Simulation summary

calcium tin oxide Ca3Sn2O7 (I4/mmm)
functional: vdW-DF-cx
electron effective mass: 0.33 electron masses